According to r²SCAN, SnCSi22 (P1) has an energy of mixing from SnSi11 and CSi11 in the C2 structure of 11.46 meV/atom.